Calculated properties

Crystal  Space group  Case  Method  Remark  Result
CuInSi  I4mm  -  LDA  doubtful  density of states within about 0.2 eV of the Fermi level 0.433 states/eV per atom; mean Fermi velocity 10.23 10⁵ m/s
Mo2Ru3  R-3m  +1% biaxial strain in the (10-10) plane  GGA-PBE  -  density of states within about 0.2 eV of the Fermi level 1.247 states/eV per atom; energy relative to the unstrained cell 3.834 meV/atom; mean in-plane stress, positive in tension 4.414 GPa
MnCoPd₃Ni₃  P4̄m2  -3% (001) biaxial strain  GGA-PBE  -  density of states within about 0.2 eV of the Fermi level 1.072 states/eV per atom; spin polarisation near the Fermi level -62.97 %; largest spin moment on one atom 3.754 μB; energy relative to the unstrained cell 18.17 meV/atom; mean in-plane stress, positive in tension -7.712 GPa
PtNiS₂  Pmmm  +3% (001) biaxial strain  GGA-PBEsol  doubtful  density of states within about 0.2 eV of the Fermi level 0.162 states/eV per atom; mean Fermi velocity 2.257 10⁵ m/s
WReS₄  -  nanosheet  PBE+rVV10L  -  density of states within about 0.2 eV of the Fermi level 0.456 states/eV per atom
NbTaSe₂Te₂  P6̄m2  -  r²SCAN  -  density of states within about 0.2 eV of the Fermi level 0.981 states/eV per atom
Ni₆GaAl  P4/mmm  1.5 GPa  WC  -  density of states within about 0.2 eV of the Fermi level 0.926 states/eV per atom; spin polarisation near the Fermi level -33.58 %; largest spin moment on one atom 0.230 μB
ZrHfSi2  Pmmm  on the lattice of ZrTiSi2  RPBE  doubtful  density of states within about 0.2 eV of the Fermi level 0.391 states/eV per atom
IrPtSi₂  Pmn2₁  uniaxial strain ε = -1.5% along [010]  r²SCAN  -  density of states within about 0.2 eV of the Fermi level 0.121 states/eV per atom
Ti₅Te₄  I4/m  4 GPa  GGA-PBEsol  -  density of states within about 0.2 eV of the Fermi level 0.715 states/eV per atom
Ta₂W₃CN₄  P6̄m2  -  r²SCAN  -  density of states within about 0.2 eV of the Fermi level 0.364 states/eV per atom
L12 CuNi₃  -  -  LDA (VWN)  doubtful  density of states within about 0.2 eV of the Fermi level 1.307 states/eV per atom; mean Fermi velocity 2.437 10⁵ m/s; spin polarisation near the Fermi level -45.72 %